Formula; Space group; System; Functional; Remark; Result
the reaction Hf(HCl)(NH2)Cp2Cl* → Hf(NH2)Cp2Cl* + HCl* on Hf/N-terminated HfN(100); -; -; harmonic transition-state theory on r²SCAN+rVV10//rev-vdW-DF2; "the same calculation in rev-vdW-DF2 missed its lab check on barriers; an adsorbate's ring lies on the surface, and has nearly left its metal; only an estimate, as no saddle converged; a reactant or product has no intact minimum; further bonds break past the saddle"; "log10 of the forward rate constant in s⁻¹ (200 °C) 11.4; log10 of the forward rate constant in s⁻¹ (300 °C) 11.5; log10 of the forward rate constant in s⁻¹ (400 °C) 11.6"
amorphous InGaZnO4 with 6.9 OH per nm²; -; "reaction O-WCl4* + H2O → O-WCl3(OH)* + HCl (co-reactant's ligand exchange; following O-H* + WCl5 → O-WCl4* + HCl; the grafted W is bonded to one O and one OH of the surface), 1.16 nm² cell"; r²SCAN+rVV10; "one patch of a glass that a learned potential made; the reference surface relaxed to a lower form; the starting fragment isn't quite the equation's"; "zero-point correction to the activation barrier (from the adsorbed state) -0.09 eV; zero-point correction to the transition-state energy (relative to the separated reactants) 0.05 eV; zero-point correction to the adsorption energy before reaction 0.14 eV"
monoclinic zirconia; -; complex of a substitutional gallium impurity at the zirconium site and a substitutional carbon impurity at the oxygen site, 0 charge state, spin-1/2, at the O site with 3 Zr neighbors at an average distance of 2.09 Å, near-C1 symmetry; HSE06 hybrid DFT; this charge is never the stable one; "net spin on all the C atoms 0.73 electrons; net spin on all the Ga atoms 0.01 electrons; net spin on all the O atoms 0.21 electrons; net spin on all the Zr atoms 0.06 electrons"
hexagonal lanthanum oxide; -; complex of a missing oxygen atom and a substitutional fluorine impurity at the oxygen site, lowest-energy configuration for each charge state; r2SCAN meta-GGA; "the spin is unsure; not checked against measurements"; "transition level above valence band (-1/-2) 4.14 eV; pressure coefficient of the transition level's height above the valence band (-1/-2) 17 meV/GPa; pressure coefficient of the transition level's depth below the conduction band (-1/-2) -15 meV/GPa"
monolayer GaInS3 in the α-In2Se3 structure with atomic sequence S–Ga–S–In–S from bottom to top; -; reaction coordinate s = path length over all atoms, coherent switching at fixed lattice starting with the fourfold metal below and sixfold above, polar form: fourfold metal below; r²SCAN+rVV10; not checked against measurements; "energy relative to the start at s = 0.32 Å 12.8 meV per 5-atom cell; energy relative to the start at s = 0.65 Å 46.0 meV per 5-atom cell; energy relative to the start at s = 0.98 Å 93.6 meV per 5-atom cell; energy relative to the start at s = 1.31 Å 152.1 meV per 5-atom cell; energy relative to the start at s = 1.64 Å 220.5 meV per 5-atom cell; energy relative to the start at s = 1.95 Å 295.5 meV per 5-atom cell"
Sn:Hf0.5Zr0.5O2 in the non-polar Pbcn phase, 6.25% Sn on cation sites; -; polar-phase (001) in-plane lattice, ε∥ = 0%, this phase in its lowest-energy epitaxial orientation, single quasirandom Hf15Zr15Sn2O64 supercell; r²SCAN+rVV10; -; "volume per cation site 37.05 Å³; mean in-plane stress (positive if tensile) 5.1 GPa"
ZrSiO4; I41/amd; N on O's site, net spin 1 μB at charge 0 and 0 μB at charge -1; DD-r²SCAN; -; "mass-weighted displacement ΔQ between the charge states (0/-1) 2.13 amu^½ Å; largest displacement of an atom between the charge states (0/-1) 0.15 Å"
polar Pca2₁ phase of HfO2 with 12.5 cat.% Ce; -; biaxially strained (+2%) (111) film, single Hf28Ce4O64 SQS, coherent polarization reversal by exchange of the polar and nonpolar spacer layers; DFT-LDA; not checked against measurements; "energy of the reversed state relative to the start, with the dopants left in place 6.1 meV per formula unit; spontaneous polarization (half the charge switched along c) 46.6 μC/cm²"